First-principles data

With mBEEF, we obtain for the (110) MgYPt2 surface (space group Fm-3m) (9.4-Å-thick slab) an E_vac − EF of 3.54 eV. With HSE12, we obtain for Ta4VGe3 (space group C2/c) a DOS within ~0.4 eV of EF of 0.339 states/eV per atom.